Computed values

Calculations on B substituting for Si at the coincidence interface of tetragonal MoSi2(110) with Ru(0001) (one solute atom per 1.24 nm², matched at 7:19 surface cells, rotated by 4.2°, Ru strained by 1.6% and 1.3%) with PBEsol (remark: the same calculation in r2SCAN missed its lab check; an idealized interface, with no sites tried inside the Ru; the conductor would break within itself first) yield a Rice-Wang strengthening energy per solute atom (positive = strengthening, negative = embrittling), solute remaining on the Ru surface of 0.22 eV. Calculations on N segregated to the coincidence interface between Mo(001) and TiN(001) (area per solute 0.79 nm², supercell with 8:9 surface cells, rotation angle 45°, in-plane strains in TiN of -0.7% and -0.7%) with PBEsol (remark: the same calculation in r2SCAN missed its lab check; an idealized interface, with no sites tried inside the TiN) yield a Rice-Wang strengthening energy per solute atom (positive = strengthening, negative = embrittling), solute remaining on the Mo surface of -1.57 eV. With r²SCAN, we obtain for Ta segregant at the N-terminated Ir(111)/TiN(111) coincidence interface (area per solute 1.02 nm², supercell with 16:13 surface cells, rotation angle 13.9°, in-plane strains in TiN of 0.8% and 0.8%) (remark: this method missed its lab check; an idealized interface, with no sites tried inside the TiN) a solute-induced change in the work of separation per solute atom in the Rice-Wang model, solute on the TiN side after fracture (negative = embrittling) of 1.67 eV and a solute-induced change in the work of separation per unit area, with the solute left on the TiN fracture surface of 0.26 J m-2. With RPBE, we obtain for Mo-for-Al substitution at the Σ9 (221)[1-10] STGB of CsCl-type NiAl (one impurity atom per 0.74 nm²) (remark: not checked against measurements; the cut leaves faces that lie above the crystal's plain ones) a Rice-Wang change in work of separation per solute atom, solute at its most stable site on either fracture surface (negative if embrittling) of 0.11 eV.